Calculated properties

- ordered Mg₀.₄Zn₀.₆Se₀.₂S₀.₈ (I-4m2): r²SCAN+rVV10 formation energy -1.20 eV/atom
- LiZnPS₄ (I-4): r²SCAN+rVV10 formation energy -0.79 eV/atom
- KPO₂NH (R-3): r²SCAN formation energy -1.69 eV/atom
- TlNi₃S₃ (R-3): r²SCAN+rVV10 formation energy -0.40 eV/atom
- PrY15Mo16O48 (Cm): r²SCAN+U formation energy -2.96 eV/atom
- ordered CaSiAs₁.₅P₀.₅ (C2): HSE06 formation energy -0.67 eV/atom
- Mg3Rh4B2 (P2/m): r²SCAN formation energy -0.56 eV/atom
- KSrTbWO₆ (F-43m): r²SCAN formation energy -2.96 eV/atom
- Ti₈FeCu₃ (P4/mmm): r²SCAN formation energy -0.11 eV/atom
- B-type Y₂O₃: HSE06 formation energy -3.67 eV/atom; vs experimental value: Y2O3 (C): formation enthalpy -1905.3 kJ/mol, or -3.9494 eV/atom (298 K)
- CeAsS (Pnma): r²SCAN formation energy -1.83 eV/atom
- Sc5SnS4 (C2/m): r²SCAN formation energy -1.77 eV/atom
- LaSnBi (P4/nmm): r²SCAN formation energy -0.72 eV/atom
- Pr3Pt8Pb (R3m): r²SCAN formation energy -0.95 eV/atom
- AgGa₂₄B₇N₃₂ (P1): r²SCAN formation energy -0.53 eV/atom
- ZrGe₂O₆ (Pbcn): r²SCAN formation energy -2.44 eV/atom